compound  symmetry  case  functional  V/N [Å³/atom]
MgIr2Sn2  P-3m1  +1.5% biaxial strain parallel to (11-20)  r2SCAN  19.1